First-principles data

According to r2SCAN+U, andremeyerite BaFe2Si2O7 has a nearest neighbours (Si–O) of 1.60 Å, a nearest neighbours (Fe–O) of 1.98 Å and a nearest neighbours (Ba–O) of 2.62 Å.
At the r2SCAN+rVV10 level, Ba2TmPaS6 in P2_1/c, monoclinic shows a nearest neighbours (Pa–S) of 2.62 Å, a nearest neighbours (Tm–S) of 2.65 Å and a nearest neighbours (Ba–S) of 3.15 Å.
At the r2SCAN meta-GGA level, Zr3Cu2Zn7 in R-3m, rhombohedral shows a nearest neighbours (Cu–Zn) of 2.48 Å, a nearest neighbours (Zn–Zn) of 2.52 Å, a nearest neighbours (Zr–Cu) of 2.96 Å and a nearest neighbours (Zr–Zn) of 2.97 Å.
According to r2SCAN+rVV10, RbTlCaBr4 in I4mm, tetragonal has a nearest neighbours (Ca–Br) of 2.78 Å, a nearest neighbours (Tl–Br) of 3.13 Å and a nearest neighbours (Rb–Br) of 3.27 Å.
At the r2SCAN+U level, BaLaMnSnO6 in Cm, monoclinic shows a nearest neighbours (Mn–O) of 1.94 Å, a nearest neighbours (Sn–O) of 2.02 Å, a nearest neighbours (La–O) of 2.40 Å and a nearest neighbours (Ba–O) of 2.60 Å.
According to r2SCAN meta-GGA, LaMg6Ga2 in P4/mmm, tetragonal has a nearest neighbours (Ga–Ga) of 2.47 Å, a nearest neighbours (Mg–Ga) of 2.77 Å, a nearest neighbours (Mg–Mg) of 3.14 Å and a nearest neighbours (La–Ga) of 3.38 Å.
At the r2SCAN meta-GGA level, UIrGe in Pnma shows a nearest neighbours (Ir–Ge) of 2.55 Å and a nearest neighbours (U–Ir) of 2.89 Å.
At the r2SCAN meta-GGA level, Pd6Pt5Cu in Cmmm, orthorhombic shows a nearest neighbours (Pd–Pt) of 2.68 Å, a nearest neighbours (Pd–Cu) of 2.71 Å and a nearest neighbours (Pt–Pt) of 2.75 Å.
According to r2SCAN+rVV10, TlCoZrSe3 in P21/m has a nearest neighbours (Co–Se) of 2.41 Å, a nearest neighbours (Zr–Se) of 2.62 Å and a nearest neighbours (Tl–Se) of 3.17 Å.
At the r2SCAN+rVV10 level, RbCrP2Se2S5 in C2, monoclinic shows a nearest neighbours (P–S) of 2.01 Å, a nearest neighbours (P–Se) of 2.18 Å, a nearest neighbours (Cr–S) of 2.42 Å and a nearest neighbours (Rb–S) of 3.46 Å.
According to r2SCAN+U, Fe5O2F8 in P2_1, monoclinic has a nearest neighbours (Fe–O) of 1.82 Å and a nearest neighbours (Fe–F) of 1.99 Å.
According to r2SCAN meta-GGA, Ca2AgAl6 in C2/m, monoclinic has a nearest neighbours (Ag–Al) of 2.62 Å, a nearest neighbours (Al–Al) of 2.68 Å and a nearest neighbours (Ca–Al) of 3.14 Å.
At the r2SCAN+U level, Li4BiMnO6 in C2 shows a nearest neighbours (Mn–O) of 1.91 Å, a nearest neighbours (Li–O) of 2.06 Å and a nearest neighbours (Bi–O) of 2.07 Å.
According to r2SCAN+rVV10, Ba8GaN2 in C2/m has a nearest neighbours (Ba–N) of 2.43 Å and a nearest neighbours (Ba–Ga) of 3.34 Å.
At the r2SCAN meta-GGA level, Sc11Ag4In9 in Cmmm, orthorhombic shows a nearest neighbours (Sc–Ag) of 2.83 Å, a nearest neighbours (Ag–In) of 2.97 Å and a nearest neighbours (Sc–In) of 3.07 Å.
According to r2SCAN meta-GGA, ordered AuBSe1.5S0.5 in C2, monoclinic has a nearest neighbours (B–S) of 1.95 Å, a nearest neighbours (B–Se) of 2.09 Å and a nearest neighbours (Au–S) of 2.48 Å.
According to r2SCAN+rVV10, La5P4S in I4/mmm, tetragonal has a nearest neighbours (La–P) of 2.94 Å and a nearest neighbours (La–S) of 3.01 Å.
At the r2SCAN meta-GGA level, Pd2PtGe in Fmmm, orthorhombic shows a nearest neighbours (Pt–Ge) of 2.48 Å and a nearest neighbours (Pd–Ge) of 2.49 Å.
According to r2SCAN+U, Co(VO)2(PO4)2·4H2O in P-1 has a nearest neighbours (H–O) of 0.98 Å, a nearest neighbours (P–O) of 1.54 Å, a nearest neighbours (V–O) of 1.60 Å and a nearest neighbours (Co–O) of 2.06 Å.
At the r2SCAN meta-GGA level, Rh2ZnSn4 in R-3m, rhombohedral shows a nearest neighbours (Rh–Zn) of 2.56 Å and a nearest neighbours (Rh–Sn) of 2.70 Å.
According to r2SCAN meta-GGA, Sc5Au4Sn in P4/mmm, tetragonal has a nearest neighbours (Sc–Au) of 2.91 Å and a nearest neighbours (Sc–Sn) of 3.12 Å.
According to r2SCAN+rVV10, ErPSe4 in P-1, triclinic has a nearest neighbours (P–Se) of 2.16 Å and a nearest neighbours (Er–Se) of 2.81 Å.
According to r2SCAN+rVV10, C10H7Cu3I2N2S in C2/m, monoclinic has a nearest neighbours (Cu–I) of 2.56 Å.
According to r2SCAN meta-GGA, La4Al13 in C2/m, monoclinic has a nearest neighbours (Al–Al) of 2.51 Å and a nearest neighbours (La–Al) of 3.23 Å.
At the r2SCAN+U level, HgCrMoF6 in P-31c shows a nearest neighbours (Cr–F) of 1.92 Å, a nearest neighbours (Mo–F) of 2.08 Å and a nearest neighbours (Hg–F) of 3.49 Å.
According to r2SCAN meta-GGA, stibiopalladinite (Pd5Sb2) has a nearest neighbours (Pd–Sb) of 2.62 Å.
According to r2SCAN meta-GGA, Rh6In3Sn2B2 in P-62m has a nearest neighbours (Rh–B) of 2.14 Å, a nearest neighbours (In–B) of 2.67 Å and a nearest neighbours (Rh–Sn) of 2.85 Å.
At the r2SCAN meta-GGA level, Gd2Co3Zn14 in R-3m, rhombohedral shows a nearest neighbours (Co–Zn) of 2.52 Å and a nearest neighbours (Gd–Zn) of 2.98 Å.
According to r2SCAN+rVV10, Ca2Pd3Bi4 in I4/mmm, tetragonal has a nearest neighbours (Pd–Bi) of 2.64 Å, a nearest neighbours (Ca–Pd) of 3.16 Å and a nearest neighbours (Ca–Bi) of 3.33 Å.
At the r2SCAN meta-GGA level, Ni2PtSn4 in R-3m, rhombohedral shows a nearest neighbours (Ni–Sn) of 2.58 Å and a nearest neighbours (Ni–Pt) of 2.64 Å.
According to r2SCAN meta-GGA, V4InC2As in P-6m2, hexagonal has a nearest neighbours (V–C) of 2.03 Å, a nearest neighbours (V–As) of 2.51 Å and a nearest neighbours (V–In) of 2.92 Å.
According to r2SCAN meta-GGA, Y2Pt2Ag in P4/mbm, tetragonal has a nearest neighbours (Y–Pt) of 2.84 Å and a nearest neighbours (Pt–Ag) of 2.99 Å.